{"compound": "bare a-HfO2", "system": "reaction O-[C3H9Si]* + Hf(NMe2)4 → O-Hf(NMe2)3* + [C3H9Si]NMe2 (Hf(NMe2)4 = tetrakis(dimethylamido)hafnium) at a full inhibitor layer of (dimethylamino)trimethylsilane (bound by SiMe3(NMe2) → SiC3H9* + C2H6N*; 0.8 per nm²), 1.19 nm² surface unit cell, gas-phase pressure of 10 Pa", "method": "transition-state theory on ωB97M-V//r²SCAN+rVV10", "remark": "not checked against measurements; one patch of a glass that a learned potential made; with estimated vibrations", "log10(r_net / s⁻¹) per site at 150 °C, competing reactions neglected": -3.7, "log10(r_net / s⁻¹) per site at 250 °C, competing reactions neglected": -0.7, "log10(r_net / s⁻¹) per site at 350 °C, competing reactions neglected": -1.6}